HSE06+D3(BJ) gives a neutral Pt-on-Se antisite (site 2 of 3) in Pt5S5Se3Te2 (space group P3m1) (45-atom cell) a density of states within about 0.4 eV of the Fermi energy of 0.210 states/eV per atom.
WC predicts that BiMgRb (space group P4/nmm) has an effective mass of electrons of 0.05 m_0.
BEEF-vdW gives the (010) surface of Sc2Te3 (space group Immm) (14.4 Å film) an electron affinity (EA) of 4.64 eV.
hybrid DFT (HSE06) predicts that v(O)⁰ (6-fold site) in Mg6O8Ti (space group Fm-3m) (30-atom simulation cell, with respect to the elemental phases) (remark: doubtful: it includes the strain energy of another functional's geometry) has a formation energy of 7.06 eV.
DFT (r2SCAN) predicts that v(Se)⁰ (3-fold site) in Mo6Se8Sn (space group R-3) (30 atoms per supercell) has a mean outward relaxation of the nearest neighbours around the defect of 0.020 Å and a maximum host-atom displacement Δr_max of 0.110 Å.
hybrid DFT (HSE06) gives S6Sr (space group C2/c) a cell volume per atom of 29.0 Å^3/atom.
hybrid DFT (HSE06) gives v(Sc)⁰ (12-fold site) in AuPd2Sc5 (space group I4/mcm) (32-atom simulation cell, with respect to the elemental phases) (remark: doubtful: it includes the strain energy of another functional's geometry) a formation energy of 2.16 eV.
DFT (PBEsol) predicts that a (100) film of HfTaSi (about 11 Å thick (on the ordered crystal's own axes), with Zr for the outermost Ta) has a ⟨dNN⟩ of 2.683 Å, a thickness d from the bottommost to the topmost atom of 10.06 Å and a dNN between a substituted site and the rest of the film of 2.759 Å.